DFT results

B1 LiF(100) grown on tetragonal Cs<sub>2</sub>HgO<sub>2</sub>(001); r2SCAN+rVV10; W<sub>sep</sub> 0.205 J m-2; minimum interfacial distance 3.20 angstrom; interface dipole potential step ΔV 0.314 eV
cubic BaO(100) grown on orthorhombic Bi<sub>2</sub>SiO<sub>5</sub>(100); r2SCAN+rVV10; minimum interfacial distance 2.16 angstrom; interface dipole potential step ΔV -3.49 eV
C49 ZrSi<sub>2</sub>(001) grown on zinc-blende BN(110); r2SCAN+rVV10; minimum interfacial distance 2.03 angstrom; interface dipole potential step ΔV -0.900 eV
Ag(111)/baddeleyite-type HfO<sub>2</sub>(001) stack; r2SCAN+rVV10; interfacial spacing d 2.07 angstrom
junction between Cd<sub>0.25</sub>Mg<sub>0.75</sub>S<sub>0.8125</sub>Se<sub>0.1875</sub> and AlAs, (110) orientation, at the in-plane lattice constant of Ge; HSE06 + spin-orbit coupling (remark: this method failed a lab check: barrier for electrons); CBO (AlAs − Cd<sub>0.25</sub>Mg<sub>0.75</sub>S<sub>0.8125</sub>Se<sub>0.1875</sub>) 0.156 eV
cubic NaCl(100) grown on rhombohedral KHoS<sub>2</sub>(10-14); r2SCAN+rVV10; W<sub>sep</sub> 0.252 J m-2; minimum interfacial distance 2.99 angstrom; interface dipole potential step ΔV -0.455 eV
Fm-3m NaCl(100) on P-4m2 Si3Ge(112) [diamond structure (110)], fit 4; r2SCAN+rVV10; W<sub>sep</sub> 0.276 J m-2; minimum interfacial distance 2.23 angstrom; interface dipole potential step ΔV -0.901 eV
cubic ZnS(110) grown on cubic Ca<sub>3</sub>SnO(110); r2SCAN+rVV10; W<sub>sep</sub> 1.47 J m-2; minimum interfacial distance 2.64 angstrom; interface dipole potential step ΔV 2.57 eV
junction between GaSb and Al<sub>0.125</sub>Ga<sub>0.875</sub>Sb, (001) orientation, at the in-plane lattice constant of GaSb; HSE06 + spin-orbit coupling; CBO (Al<sub>0.125</sub>Ga<sub>0.875</sub>Sb − GaSb) 0.0671 eV; VBO (GaSb − Al<sub>0.125</sub>Ga<sub>0.875</sub>Sb) 0.0600 eV; calculated band gap of GaSb 0.589 eV; calculated band gap of Al<sub>0.125</sub>Ga<sub>0.875</sub>Sb 0.716 eV
I4/mmm WSi2(101) on R-3c Al2O3(0001); r2SCAN+rVV10 with HSE06 band edges (remark: this method failed a lab check: a barrier's change between two metals on one substrate); Schottky barrier height for electrons 4.53 eV; Schottky barrier height for holes 3.67 eV
α-CaF<sub>2</sub>(111) on chalcopyrite MgGeP<sub>2</sub>(110); r2SCAN+rVV10 with HSE06 band edges; VBO (CaF<sub>2</sub> − MgGeP<sub>2</sub>) -5.05 eV; CBO (CaF<sub>2</sub> − MgGeP<sub>2</sub>) 2.36 eV
Fm-3m KF(100) on Pnma LaBO3(100), fit 2; r2SCAN+rVV10 with HSE06 band edges; VBO (KF − LaBO<sub>3</sub>) -2.63 eV; CBO (KF − LaBO<sub>3</sub>) -0.962 eV
fcc Cu(100) grown on B2 LiTl(100); r2SCAN+rVV10; W<sub>sep</sub> 2.01 J m-2; minimum interfacial distance 2.61 angstrom; work function of Cu minus that of LiTl 0.683 eV
cubic CaO(100) on cubic In<sub>2</sub>O<sub>3</sub>(100); r2SCAN+rVV10 with HSE06 band edges; VBO (CaO − In<sub>2</sub>O<sub>3</sub>) 1.05 eV; CBO (CaO − In<sub>2</sub>O<sub>3</sub>) 3.76 eV
cubic VN(100) grown on cubic NaBr(100); r2SCAN+rVV10; minimum interfacial distance 3.12 angstrom; interface dipole potential step ΔV 0.594 eV
cubic NaF(100) grown on orthorhombic perovskite BaTiO<sub>3</sub>(100); r2SCAN+rVV10; W<sub>sep</sub> 0.699 J m-2; minimum interfacial distance 2.09 angstrom; interface dipole potential step ΔV -1.42 eV